1. Sc3MgRh4 (Im-3m), spin-orbit: if heavy: phonons alone in r2SCAN, at 300 K phonon-limited electrical resistivity at 300 K 4.99 micro-ohm cm, electron mean free path at 300 K 31.7 nm
2. Ti2NbC3 (Immm), spin-orbit: if heavy: phonons alone in r2SCAN, at 300 K phonon-limited electrical resistivity at 300 K 17.91 micro-ohm cm, electron mean free path at 300 K 6.7 nm
3. Sc3IrAg2 (P-3m1), spin-orbit: if heavy: the Boltzmann equation for a metal (on r2SCAN's electron-phonon coupling, with PBEsol's spin-orbit correction) phonon-limited electrical resistivity at 300 K 28.36 micro-ohm cm, r2SCAN electron-phonon resistivity at 300 K in the lowest-resistivity direction, including any SOC correction 27.27 micro-ohm cm, resistivity anisotropy ρ_max/ρ_min (r2SCAN, with any spin-orbit correction) 1.13, electron mean free path λ at 300 K (r2SCAN, with any SOC correction) 4.6 nm, τ_Drude (300 K, r2SCAN, SOC-corrected where applicable) 9.7 fs, line resistivity at 8 nm linewidth and 300 K (square cross-section, r2SCAN with any spin-orbit coupling correction) 41.4 micro-ohm cm
4. Fe3Ni4H (I4mm): phonons alone in PBEsol, with the spins held in order, at 300 K phonon-limited electrical resistivity at 300 K 4.26 micro-ohm cm, electron MFP for e-ph scattering ℓe-ph(300 K) 37.73 nm